DFT results

HISS run on Pd₃Se(100) in Cmcm, 7.7 Å film finished: WF = 4.47 eV
r²SCAN run on β-N₄Si₃, neutral N monovacancy (site 1 of 2), 28-atom cell, N-rich (remark: doubtful) finished: E_form = 6.38 eV
DFT-LDA run on ordered AlAs₀.₄Sb₀.₆ in R3m finished: calculated band gap = 0.56 eV
GGA-PBEsol run on MoNi₂Zn(110) in P4/mmm, 5.6 Å film finished: E_surf = 2.56 J/m2
r²SCAN run on Cd₃PbSe₄ in Pm, As-on-Se substitution (site 1 of 4), 12.5% As finished: unit-cell edge length a = 7.321 Å, cell parameter along the b axis = 4.363 Å, cell length c = 7.717 Å, average nearest-neighbor distance at the 4-coordinate dopant site = 2.686 Å, relative change in volume per atom = 0.857 %
GGA-PBEsol run on ordered GaTe₀.₅S₀.₅, Cd-on-Ga substitution (next to 1 Ga and 3 Te) in a sheet, 1 in 18 finished: energy of substitution = 0.71 eV
r²SCAN run on GeV₅ in Cmmm finished: calculated band gap = 0.00 eV
r2SCAN+SOC run on La4HfAs5 in I4, (110) surface, 13.3 Å film finished: WF = 2.63 eV
DFT-LDA run on Cl₁₂CoSc₇ in R3̄, neutral native Cl interstitial, 40-atom cell (remark: doubtful: the moment doesn't fit the electron count, so bands are partly filled on this k-mesh) finished: total magnetic moment per cell = 0.691 μ_B, maximum local spin moment = 0.107 μ_B
GGA-PBEsol run on Ba₂O₆ScTa in P4/mmm, neutral O monovacancy (next to 2 Ta), 40-atom cell, from the pure elements finished: E_form = 6.49 eV
GGA-PBEsol run on Ta₄TiW₅ in P4/mmm finished: lowest ω_opt(Γ) (< 0 if imaginary) = 39.53 cm-1
MACE-MPA-0 (machine-learned potential) run on AsAuCa in P6̄m2 finished: modulus of rigidity (Hill average) = 24.70 GPa, Hill Young's modulus EH = 64.55 GPa, C11 = 131.0 GPa, C12 = 72.83 GPa, C13 = 24.54 GPa, C33 = 58.97 GPa
r²SCAN run on BiInSn(112̄0) in P3m1, 8.5 Å film finished: WF = 4.15 eV
PET-OMat-S (machine-learned potential) run on As₂Cs₄KNa in P6̄m2 finished: formation energy per atom = -0.30 eV/atom
GAM run on Cu₂GeTe₃ in Imm2 (remark: doubtful: it includes the strain energy of another functional's geometry) finished: formation energy per atom = 0.02 eV/atom [experiment: Cu2GeTe3 (phase not stated): formation enthalpy = -92 kJ/mol (298 K, EMF)]
rVV10 run on S₂SnTe₂Zr in Pm finished: bulk elastic modulus = 27 GPa
HSE run on BrCl₅Rb₂V in I4mm finished: maximum local spin moment = 1.044 μ_B
r²SCAN run on Ru₂Si₂Zr in I4/mmm finished: unit-cell edge length a = 4.078 Å, cell length c = 9.330 Å, mass density = 7.481 g/cm^3, avg. NN distance rNN = 2.492 Å, average distance between Si and its 5 nearest neighbours = 2.346 Å
r2SCAN+D3(BJ)+SOC run on CdClI in P2₁/m, 2D sheet, 2 layers finished: electron affinity (EA) = 3.45 eV
GGA-PBEsol run on MgPb5Cu4In4 in C2/m finished: calculated band gap = 0.00 eV
HSE run on CrCuO₃SSr₂ in P4/nmm finished: unit-cell edge length a = 3.901 Å, cell length c = 15.43 Å, mass density = 5.246 g/cm^3, avg. NN distance rNN = 2.185 Å, shortest interatomic contact = 1.870 Å
rev-vdW-DF2 run on In₃S₄ in P1̄ finished: DOS within ~0.4 eV of EF = 0.204 states/eV per atom
HSE run on Al2AsSb in Pmc21, (010) surface, 7.2 Å film finished: electron affinity (EA) = 3.86 eV
HSE run on Au₂Cd₃Se₁₂Te₆Zn₁₃ in Cm, middle pair finished: calculated width of the largest electronic gap close to EF = 1.304 eV, calculated occupied-unoccupied gap = 0.000 eV
MS-B86bl run on Mo₄NNb₄O₁₉ in I4mm finished: DOS within ~0.4 eV of EF = 0.267 states/eV per atom
r2SCAN+D3(BJ)-ATM run on Rb2TiBr6 in Fm-3m, neutral Br interstitial, 36-atom cell (remark: doubtful) finished: total magnetic moment per cell = 0.000 μ_B, maximum local spin moment = 0.084 μ_B
SG4 run on Cs₃O₄Tc in I4̄2m finished: mean atomic volume = 23.8 A^3/atom
PET-MAD-S 1.6 (machine-learned potential) run on Al₂Ga₃N₃P₂ in R3m finished: C44 = 63.68 GPa, Poisson's ratio (Voigt–Reuss–Hill average) = 0.265, empirically predicted hardness HV = 10.60 GPa, polycrystalline longitudinal sound velocity = 7.189 km s⁻¹, transverse wave speed cT in a polycrystalline solid = 4.064 km s⁻¹, elastic Debye temperature θD = 553.9 K
TASK run on ordered Cd₀.₅Hg₀.₅S(100) in Pna2₁, 10.8 Å film finished: electron affinity (EA) = 3.99 eV
TM run on SrCaNi4F12 in C2/m finished: formation energy per atom = -2.60 eV/atom
HSE run on O₆OsRhSr₂ in R3̄ finished: maximum local spin moment = 2.078 μ_B
HISS run on Al₄NiRh₂(0001) in R3̄m, 6.7 Å film (remark: doubtful) finished: WF = 4.17 eV